formula; theory; remark; result
PtTe2 on Mo0.75W0.25Se2; r²SCAN+rVV10; -; "binding energy between the layers 15.9 meV Å⁻²; interfacial distance 3.64 Å; interface dipole (ID) 0.00523 eV"
YOBr/MoSTe bilayer; r²SCAN+rVV10; -; "binding energy between the layers 13.3 meV Å⁻²; interfacial distance 3.75 Å; interface dipole (ID) -0.0746 eV"
MoSeS/WS2 bilayer; r²SCAN+rVV10; -; "binding energy between the layers 17.7 meV Å⁻²; interfacial distance 3.41 Å; interface dipole (ID) 0.0282 eV"
ZrS3/WSe2 bilayer; r²SCAN+rVV10; -; "binding energy between the layers 17.3 meV Å⁻²; interfacial distance 3.48 Å; interface dipole (ID) 0.0101 eV"
WSi2N4/PbBi2Te4 bilayer; r²SCAN+rVV10; -; "binding energy between the layers 16.2 meV Å⁻²; interfacial distance 3.52 Å; interface dipole (ID) -0.140 eV"
TiNBr/WSi2N4 bilayer; r²SCAN+rVV10; unreliable, as it has next to no gap; "binding energy between the layers 15.9 meV Å⁻²; interfacial distance 3.38 Å; interface dipole (ID) 0.515 eV"
InOCl/In2Se3-oct bilayer; r²SCAN+rVV10; -; "binding energy between the layers 9.42 meV Å⁻²; interfacial distance 3.42 Å; interface dipole (ID) -0.0503 eV"
BiTeCl/ZrSe3 bilayer; r²SCAN+rVV10; -; "binding energy between the layers 11.6 meV Å⁻²; interfacial distance 3.38 Å; interface dipole (ID) 0.0178 eV"
HfS2/MoS2 bilayer; r²SCAN+rVV10; -; "binding energy between the layers 15.7 meV Å⁻²; interfacial distance 3.37 Å; interface dipole (ID) 0.00933 eV"
MoSeTe on MoSSe; r²SCAN+rVV10; -; "binding energy between the layers 17.6 meV Å⁻²; interfacial distance 3.77 Å; interface dipole (ID) -0.0752 eV"
Sb2Te2Se on InSe; r²SCAN+rVV10; -; "binding energy between the layers 13.3 meV Å⁻²; interfacial distance 3.56 Å; interface dipole (ID) -0.0614 eV"
SnSe/Bi2Te2Se bilayer; r²SCAN+rVV10; unreliable, as it has next to no gap; "binding energy between the layers 18.9 meV Å⁻²; interfacial distance 3.36 Å; interface dipole (ID) -0.0636 eV"
CdPSe3/SnSe2 bilayer; r²SCAN+rVV10; -; "binding energy between the layers 12.3 meV Å⁻²; interfacial distance 3.55 Å; interface dipole (ID) -0.0411 eV"
MoTe2/HgI2 bilayer; r²SCAN+rVV10; -; "binding energy between the layers 11.5 meV Å⁻²; interfacial distance 3.78 Å; interface dipole (ID) -0.0624 eV"
MoO3/SnS2 bilayer; r²SCAN+rVV10; -; "binding energy between the layers 8.59 meV Å⁻²; interfacial distance 3.04 Å; interface dipole (ID) -0.0859 eV"
MgPSe3 on SnS; r²SCAN+rVV10; -; "binding energy between the layers 14.5 meV Å⁻²; interfacial distance 3.56 Å; interface dipole (ID) -0.0747 eV"
GaSe/MoO3 bilayer; r²SCAN+rVV10; unreliable, as it has next to no gap; "binding energy between the layers 9.50 meV Å⁻²; interfacial distance 3.08 Å"
ZrNI/WSe2 bilayer; r²SCAN+rVV10; -; "binding energy between the layers 16.1 meV Å⁻²; interfacial distance 3.66 Å; interface dipole (ID) -0.0586 eV"
SnS/In2Se3-tet bilayer; r²SCAN+rVV10; -; "binding energy between the layers 15.0 meV Å⁻²; interfacial distance 3.42 Å; interface dipole (ID) 0.00468 eV"
Ca(OH)2/In2Se3-tet bilayer; r²SCAN+rVV10; -; "binding energy between the layers 10.9 meV Å⁻²; interfacial distance 2.44 Å; interface dipole (ID) -0.109 eV"
MgAl2S4/PtTeSe bilayer; r²SCAN+rVV10; -; "binding energy between the layers 13.1 meV Å⁻²; interfacial distance 3.49 Å; interface dipole (ID) -0.175 eV"
InSe on PtTeSe; r²SCAN+rVV10; -; "binding energy between the layers 13.4 meV Å⁻²; interfacial distance 3.41 Å; interface dipole (ID) -0.0961 eV"
BiOBr/MoTe2 bilayer; r²SCAN+rVV10; -; "binding energy between the layers 13.6 meV Å⁻²; interfacial distance 3.70 Å; interface dipole (ID) -0.0196 eV"
PtSe2/MoxW1−xSe2 (x = 0.75) bilayer; r²SCAN+rVV10; -; "binding energy between the layers 15.9 meV Å⁻²; interfacial distance 3.49 Å; interface dipole (ID) 0.0484 eV"